DFT results

At the r²SCAN level, silver grain-boundary diffusion along the CSL Σ5 (210)[001] symmetric tilt boundary in face-centred cubic rhodium (remark: this method missed its lab check) shows an energy of the substitutional Ag above the most stable state of Ag there of 0.00 eV, an energy of the pair of substitutional Ag and a vacancy on Rh sites above the most stable state of Ag there of 0.90 eV and an energy of the Ag interstitial or interstitialcy above the most stable state of Ag there of 1.14 eV.
According to r²SCAN, Ag diffusion along the coincidence interface of Cu(111) with bcc Ta(110) (matched at 14:10 surface cells, rotated by 10.2°, Ta strained by 3.1% and -2.7%) (remark: this method missed its lab check; an idealized interface) has an energy of the substitutional Ag above the most stable state of Ag there of 0.00 eV and an energy of the pair of substitutional Ag and a vacancy on Cu sites above the most stable state of Ag there of 0.42 eV.
According to RPBE, Ag diffusion along the (11-22)[1-100] symmetric tilt grain boundary in hcp Ru (remark: the same calculation in r2SCAN missed its lab check) has an energy of the substitutional Ag above the most stable state of Ag there of 0.00 eV and an energy of the pair of substitutional Ag and a vacancy on Ru sites above the most stable state of Ag there of 1.73 eV.